Calculated properties

Within MS2, a (100) film of ZrTiSi₂ (roughly 8 angstroms thick, using the ordered phase's crystallographic axes, outermost titanium atoms replaced by hafnium) is found to have a work function Φ of 3.5 eV.

In experiments on SnO2 (rutile, P42/mnm), the work function is 4.9 eV (nominal, varies with doping and surface). A (001) slab of anatase-type tin(IV) oxide (I4₁/amd) (10.4 Å thick film) was studied in DFT (PBE), where its work function Φ equals 6.4 eV.